Calculated properties

polar o-phase (Pca21) Hf0.5Zr0.5O2 (001) layer between two grounded Si-terminated CoSi2 (001) contacts, 8 cation planes thick, ordered alloy, fluorite-type CoSi2 strained to fit the film, abrupt single-domain model, polarization counted from cubic fluorite, with 1/2 O removed and 1/2 N added for each outermost cation at its top interface, polarized toward the top interface, at the interface that the polarization points away from
functional: r2SCAN+rVV10
remark: not checked against measurements; the electrode is strained by up to 5.1%
interlayer spacing between the last cation layer of the film and the first electrode layer: 2.87 Å
vertical buckling in the electrode's terminating layer at the interface: 0.08 Å
total Bader charge in the interface-side half of the electrode slab: 4.25 e/nm²
average net charge on the film's outermost oxygen atoms from Bader analysis: -1.50 e
signed distance from the film's outermost cation plane to its outermost oxygen atom (outward positive): 1.24 Å

4H-silicon carbide, complex formed by vanadium at the Si position and interstitial H, on the quasi-cubic site of Si, net spin 0 μB at charge +2 and 1 μB at charge +1
functional: DD-r2SCAN
remark: such values missed their lab check
relaxation energy in charge state +2, from the equilibrium geometry of charge state +1: 0.52 eV
Huang–Rhys factor S for relaxation in charge state +2 from the geometry of charge state +1: 9.8
ħω_eff, charge state q = +2, along the +2/+1 configuration coordinate: 47 meV
relaxation energy in charge state +1, from the equilibrium geometry of charge state +2: 0.46 eV
Huang–Rhys factor S for relaxation in charge state +1 from the geometry of charge state +2: 9.9
ħω_eff, charge state q = +1, along the +2/+1 configuration coordinate: 40 meV